CaMgS<sub>2</sub> in R-3m, temperature: 300 by Boltzmann equation in PET-MAD, on a structure that the potential relaxed and DFT didn't => mean lattice thermal conductivity at 300 K by the Boltzmann equation in a learned potential 9.86 W/(m K), lattice thermal conductivity in its best direction at 300 K by the Boltzmann equation in a learned potential 11.15 W/(m K), lattice thermal conductivity in its worst direction at 300 K by the Boltzmann equation in a learned potential 9.21 W/(m K), ratio of the best direction's lattice thermal conductivity to the worst's at 300 K by the Boltzmann equation in a learned potential 1.21, mean lattice thermal conductivity with one isotope of each element at 300 K by the Boltzmann equation in a learned potential 10.24 W/(m K), mean width of the phonons, as a share of their frequency, at 300 K by the Boltzmann equation in a learned potential 1.32 %
Tc<sub>3</sub>N in P-3m1, spin-orbit: if heavy by linear response in r2SCAN => electron-phonon coupling λ 0.69
NF<sub>3</sub>·3HF in P1 by the Bethe-Salpeter equation for an X-ray absorption spectrum (on r2SCAN's bands) => cross-section at the first peak of the N K edge by the Bethe-Salpeter equation 25.15 Mb
AgCrVO3F3 in P212121, temperature: 300 by Boltzmann equation in PET-OMat, on a structure that the potential relaxed and DFT didn't => mean lattice thermal conductivity at 300 K by the Boltzmann equation in a learned potential 0.99 W/(m K), lattice thermal conductivity in its best direction at 300 K by the Boltzmann equation in a learned potential 1.12 W/(m K), lattice thermal conductivity in its worst direction at 300 K by the Boltzmann equation in a learned potential 0.85 W/(m K), ratio of the best direction's lattice thermal conductivity to the worst's at 300 K by the Boltzmann equation in a learned potential 1.32, mean lattice thermal conductivity with one isotope of each element at 300 K by the Boltzmann equation in a learned potential 0.99 W/(m K), mean width of the phonons, as a share of their frequency, at 300 K by the Boltzmann equation in a learned potential 5.55 %
Pt<sub>2</sub>VO<sub>6</sub> in I4/m by r2SCAN+U => formation energy -1.26 eV per atom
(0001)-oriented layered lithium niobite surface by r²SCAN => ionization potential 1.30 eV
Sr<sub>2</sub>HgSbO<sub>6</sub> in Fm-3m by r²SCAN => volume 14.2 Å³ per atom
PbP in Fm-3m by r²SCAN => root-mean-square Fermi velocity 13.62 10⁵ m/s, plasma frequency along a 8.34 eV, plasma frequency along b 8.34 eV, plasma frequency along c 8.34 eV
Sr2PbZr3O9 in Pnma by HSE => computed least direct gap 4.81 eV
MgAl<sub>2</sub>SiP<sub>4</sub> in Pmn2<sub>1</sub> by HSE => net magnetic moment 0.00 μB per atom
FeCrF<sub>6</sub> in P312, temperature: 300 by Boltzmann equation in the hybrid HSE06 (remark: without scattering by spins) => mean lattice thermal conductivity in HSE06 at 300 K 12.4 W/(m K), lattice thermal conductivity in its worst direction at 300 K by the Boltzmann equation in HSE06 10.34 W/(m K), ratio of the best direction's lattice thermal conductivity to the worst's at 300 K by the Boltzmann equation in HSE06 1.60
Pd<sub>6</sub>PH<sub>2</sub> in P222<sub>1</sub> by isotropic Eliashberg theory in r2SCAN => superconducting temperature by isotropic Eliashberg theory 0.0 K
Hg<sub>5</sub>Zn<sub>7</sub>S<sub>12</sub> in I-4 by r2SCANh => net magnetic moment 0.00 μB per atom
Au<sub>3</sub>Sn<sub>2</sub>Si<sub>3</sub>P<sub>6</sub> in I-43m by r²SCAN => net magnetic moment 0.00 μB per atom
CsKHgGe in Pnma by r2SCAN+rVV10 => computed band gap 0.21 eV
SrSe<sub>2</sub> in P6<sub>3</sub>/mmc by r2SCAN, without spin-orbit coupling, averaged at 300 K, over all directions => mean hole mass 1.65 mₑ
PbYMn<sub>2</sub>Te<sub>8</sub> in P4mm, wavelength: 633, thickness: 10 by r2SCAN+rVV10 => contrast of the reflectance between polarisations at 633 nm 18 points, redness a* less yellowness b* 26
(10-11)-oriented TiTaN<sub>2</sub> surface in P6<sub>3</sub>/mmc by r²SCAN => surface energy 2.19 J/m²
CrZrV<sub>2</sub>O<sub>6</sub> in R3 by r²SCAN => energy above competing phases 37 meV/atom
(103)-oriented CsZnInAs<sub>2</sub> surface in P4<sub>2</sub>/mmc by r2SCAN+rVV10 => surface energy 0.45 J/m²
CrTi<sub>2</sub>V<sub>2</sub>O<sub>8</sub> in P1 by r2SCAN+U => computed band gap 0.40 eV
In3GeO6 in R-3 by phonons alone in r2SCAN, at 300 K => mean free path of electrons at 300 K in r2SCAN 14.8 nm
DyBi<sub>2</sub>O<sub>4</sub>Cl in P4/mmm by HSE (remark: 4f moments left out) => net magnetic moment 0.00 μB per atom
ScCuGa4 in I4/mmm by r²SCAN => resistivity at 300 K 13.2 μΩ cm
cadmium selenide in Pm-3n by r²SCAN => formation energy -0.66 eV per atom [measured: CdSe (hexagonal, P63mc): formation enthalpy = -136 kJ/mol, or -0.705 eV/atom]
NaC<sub>6</sub> in Immm, spin-orbit: if heavy by r²SCAN => logarithmic mean energy of the phonons that couple in r2SCAN, with any correction for spin-orbit coupling 63.9 meV, London penetration depth without defects in r2SCAN, with any correction for spin-orbit coupling 50 nm, coherence length without defects in r2SCAN, with any correction for spin-orbit coupling 19 nm, spread of the superconducting gap over the Fermi surface in r2SCAN, with any correction for spin-orbit coupling 67 %, product of λ and the phonons' mean square energy in r2SCAN, with any correction for spin-orbit coupling 8485 meV²
Ta<sub>3</sub>Ru<sub>2</sub> in Cmmm by r²SCAN => volume 16.1 Å³ per atom
ScV(BO3)2 in R-3 by r²SCAN => computed band gap 1.03 eV
TiVO<sub>4</sub> in P-42<sub>1</sub>m by r2SCAN+U => lowest optical vibration at Γ -63 cm⁻¹
Ti2GeSi3 in C2221, (111) surface by r²SCAN => surface energy 1.67 J/m²
Mo<sub>2</sub>O<sub>5</sub>Cl<sub>2</sub> in Cmc2<sub>1</sub> by r²SCAN => density 3.45 g/cm³, energy above competing phases 10 meV/atom, cohesive energy 4.93 eV/atom
GeNbCl6F2 in C2/m by r2SCAN+rVV10 => density 2.79 g/cm³, energy above competing phases 17 meV/atom, cohesive energy 3.82 eV/atom